Compound & Case & Method & Remark & Mean electrostatic potential at the upper layer's atoms minus the lower's [mV] \\
\hline
antiparallel-stacked ZrSe$_{2}$ bilayer in the AbC AcB configuration & ε$_{xx}$ = ε$_{yy}$ = +2%, atomic planes listed from the bottom, A/B/C for anions and a/b/c for cations & HSE06 on r²SCAN+rVV10 geometries & not checked against measurements & 32.4 \\
polar Ab Bc configuration of parallel bilayer BN & layers pressed together at 8 GPa, registry given from bottom to top, anions as capital letters & HSE06 on r²SCAN+rVV10 geometries & not checked against measurements & 277.2 \\